| Formula | System | Functional | Remark | ΔG‡ component at 25 °C from the electronic energy in vacuum [kJ/mol] | Solvation part of ΔG$_{act}$ (continuum model, T = 25 °C) [kJ/mol] | Zero-point component ΔE$_{ZPE}$ of the Gibbs activation energy at 25 °C [kJ/mol] | Thermal enthalpy contribution to ΔG‡ at 25 °C [kJ/mol] | Entropic contribution (−TΔS‡) to the Gibbs free energy of activation at 25 °C [kJ/mol] |
|---|---|---|---|---|---|---|---|---|
| the aqueous cleavage of the B-O bond of B(OH)2-OH by H2O2 (keeping its O-O bond) | 3 further explicit waters, etchant at 1 mol/L, associative path | ωB97M-V/SMD//B3LYP-D4 | this method missed its lab check | -46.7 | 51.1 | 5.2 | -3.3 | 55.7 |
| the aqueous cleavage of the Si-O bond of Si(OH)2F-OSi(OH)3 (a cluster model of SiO2) by HF with acetic acid | 3 further explicit waters, etchant at 1 mol/L, its parts already together, associative path | ωB97M-V/SMD//B3LYP-D4 | this method missed its lab check | -41.7 | 2.2 | 7.0 | -6.1 | 72.6 |